MoP in P-6m2, free-standing 0.56 nm thick (10-10) film, 4 atomic layers, unlike faces with the top one P-terminated, 300 K, current along [0001], by projection on atomic spheres by DFT (r2SCAN) -> layer-resolved ballistic conductance fraction (layer 1 from the top, P plane) 9.6 %, layer-resolved ballistic conductance fraction (layer 2 from the top, Mo plane) 23.5 %, layer-resolved ballistic conductance fraction (layer 3 from the top, P plane) 3.4 %, layer-resolved ballistic conductance fraction (layer 4 from the top, Mo plane) 63.5 %
CoSi in P213, #198, freestanding 0.22 nm thick membrane with (100) surface orientation, made, thickness 4 atomic layers, Co and Si outermost on each face, cut 0.87 Å above the subsurface Co/Si layer, 300 K, current flow in the less conducting <100> direction of the film plane, resolved by atomic-sphere projection by DFT (r2SCAN) (remark: the relaxation wasn't fully converged; magnetic here, unlike the bulk, perhaps spuriously; functionals differ widely on its moments) -> layer-resolved ballistic conductance fraction (layer 1 from the top, Co plane) 42.9 %, layer-resolved ballistic conductance fraction (layer 2 from the top, Si plane) 7.1 %
Ru in P63/mmc, #194, freestanding 1.71 nm thick membrane with (0001) surface orientation, made, 8 ML, T = 300 K, I ∥ [11-20], atomic-sphere projection by DFT (r2SCAN) -> layer-resolved ballistic conductance fraction (layer 1 from the top) 16.3 %, layer-resolved ballistic conductance fraction (layer 2 from the top) 10.9 %, layer-resolved ballistic conductance fraction (layer 3 from the top) 11.2 %, layer-resolved ballistic conductance fraction (layer 4 from the top) 11.5 %
NiAl in Pm-3m, #221, free-standing wire, 0.86 nm across and running along [110],, 20 atoms per unit cell, composition Al10Ni10, T = 300 K, transport along the wire axis, projected onto atomic spheres by DFT (r2SCAN) -> ballistic conductance fraction at undercoordinated sites 80.0 %
Cu in Fm-3m, #225, freestanding 1.07 nm thick membrane with (100) surface orientation, made, 6 atomic layers thick, top surface covered by an ordered oxygen overlayer at 7.8 atoms nm⁻², T = 300 K, current ∥ [011], from atomic-sphere projections by DFT (r2SCAN) -> ballistic conductance projected onto the O adsorbate, normalized to the total 4.4 %, layer-resolved ballistic conductance fraction (layer 1 from the top) 13.4 %, layer-resolved ballistic conductance fraction (layer 2 from the top) 14.9 %, layer-resolved ballistic conductance fraction (layer 3 from the top) 17.6 %, layer-resolved ballistic conductance fraction (layer 4 from the top) 17.3 %, layer-resolved ballistic conductance fraction (layer 5 from the top) 16.8 %
TiAl in P4/mmm, #123, freestanding 3.05 nm thick membrane with (001) surface orientation, made, indices of the four-atom cell, 15 atomic layers, both faces Al-terminated, 300 K, current along [1-10], by projection on atomic spheres by DFT (r2SCAN) -> layer-resolved ballistic conductance fraction (layer 7 from the top, Al plane) 0.7 %, layer-resolved ballistic conductance fraction (layer 8 from the top, Ti plane) 15.0 %
WC in P-6m2, #187, free-standing wire, 0.87 nm across and running along [0001],, 16 atoms per unit cell, composition W8C8, T = 300 K, transport along the wire axis, projected onto atomic spheres by DFT (r2SCAN) (remark: magnetic here, unlike the bulk, perhaps spuriously) -> ballistic conductance fraction at undercoordinated sites 77.0 %
Ta in Im-3m, free-standing 0.94 nm thick (110) film, 4 atomic layers, 300 K, current along [1-1-1], by projection on atomic spheres by DFT (r2SCAN) -> layer-resolved ballistic conductance fraction (layer 1 from the top) 29.5 %, layer-resolved ballistic conductance fraction (layer 2 from the top) 20.5 %
Os in P63/mmc, #194, free-standing wire, 1.23 nm across and running along [2-1-10],, periodic cell of 23 atoms, current parallel to the wire at 300 K, weighted by atomic-sphere projections by DFT (r2SCAN) (remark: magnetic here, unlike the bulk, perhaps spuriously; functionals differ widely on its moments; its moments gain little, and may vanish with more k-points) -> ballistic conductance fraction at undercoordinated sites 69.0 %
IrAl in Pm-3m, #221, freestanding 2.96 nm thick membrane with (110) surface orientation, made, 14 ML, T = 300 K, I ∥ [001], atomic-sphere projection by DFT (r2SCAN) -> fraction of the ballistic conductance carried by layer 1 from the top (Al/Ir) 14.6 %, fraction of the ballistic conductance carried by layer 2 from the top (Al/Ir) 9.5 %, fraction of the ballistic conductance carried by layer 3 from the top (Al/Ir) 6.3 %, fraction of the ballistic conductance carried by layer 4 from the top (Al/Ir) 4.6 %, fraction of the ballistic conductance carried by layer 5 from the top (Al/Ir) 4.6 %, fraction of the ballistic conductance carried by layer 6 from the top (Al/Ir) 5.0 %
TiSi2 in Fddd, #70, freestanding 1.24 nm thick membrane with (111) surface orientation, made, shortest axis a, longest axis c, 20 atomic layers thick, silicon-terminated on both faces with each cut 0.28 Å above the next silicon layer, current flow in the [1-10] direction at 300 K, from projections onto atom-centered spheres by DFT (r2SCAN) (remark: partly reconstructed from the ideal cut) -> layer-resolved ballistic conductance fraction (layer 7 from the top, Si plane) 1.1 %, layer-resolved ballistic conductance fraction (layer 8 from the top, Si plane) 1.2 %, layer-resolved ballistic conductance fraction (layer 9 from the top, Si plane) 1.1 %, layer-resolved ballistic conductance fraction (layer 10 from the top, Ti plane) 10.7 %
Mo2N in I41/amd, #141, freestanding 0.37 nm thick membrane with (101) surface orientation, made, film of 6 atomic layers, two Mo-terminated surfaces cut 0.94 Å above the underlying Mo/N layer, conduction along [010] at 300 K, site-projected using atomic spheres by DFT (r2SCAN) (remark: magnetic here, unlike the bulk, perhaps spuriously) -> layer-resolved ballistic conductance fraction (layer 1 from the top, Mo plane) 23.9 %, layer-resolved ballistic conductance fraction (layer 2 from the top, Mo plane) 22.8 %, layer-resolved ballistic conductance fraction (layer 3 from the top, N plane) 3.3 %
Mo in Im-3m, free-standing 1.64 nm diameter [111] nanowire, 37 atoms per repeat, 300 K, current along the wire, by projection on atomic spheres by DFT (r2SCAN) (remark: the k-mesh may miscount a channel) -> ballistic conductance fraction at undercoordinated sites 65.0 %
NiSi in Pnma, #62, freestanding 1.84 nm thick membrane with (010) surface orientation, made, 11 atomic layers thick, top surface covered by an ordered oxygen overlayer at 3.5 atoms nm⁻², T = 300 K, current ∥ [100], from atomic-sphere projections by DFT (r2SCAN) -> ballistic conductance projected onto the O adsorbate, normalized to the total 0.6 %, fraction of the ballistic conductance carried by layer 1 from the top (Ni/Si) 8.3 %, fraction of the ballistic conductance carried by layer 2 from the top (Ni/Si) 7.8 %, fraction of the ballistic conductance carried by layer 3 from the top (Ni/Si) 8.3 %, fraction of the ballistic conductance carried by layer 4 from the top (Ni/Si) 8.8 %, fraction of the ballistic conductance carried by layer 5 from the top (Ni/Si) 9.1 %
ZrN in Fm-3m, free-standing 1.37 nm thick (100) film, 6 atomic layers, 300 K, current along [011], by projection on atomic spheres by DFT (r2SCAN) -> fraction of the ballistic conductance carried by layer 1 from the top (Zr/N) 14.6 %, fraction of the ballistic conductance carried by layer 2 from the top (Zr/N) 19.7 %, fraction of the ballistic conductance carried by layer 3 from the top (Zr/N) 15.8 %
MoSi2 in I4/mmm, #139, freestanding 1.17 nm thick membrane with (001) surface orientation, made, 9 atomic planes, both surfaces ending in Si 1.29 Å above the adjacent Mo plane as cut, ordered F overlayer adsorbed on the upper surface at 9.7 atoms nm⁻², current in the [010] direction at 300 K, from atomic-sphere projections by DFT (r2SCAN) -> ballistic conductance projected onto the F adsorbate, normalized to the total 1.9 %, layer-resolved ballistic conductance fraction (layer 1 from the top, Si plane) 2.1 %, layer-resolved ballistic conductance fraction (layer 2 from the top, Mo plane) 41.6 %, layer-resolved ballistic conductance fraction (layer 3 from the top, Si plane) 0.9 %, layer-resolved ballistic conductance fraction (layer 4 from the top, Si plane) 1.7 %, layer-resolved ballistic conductance fraction (layer 5 from the top, Mo plane) 16.1 %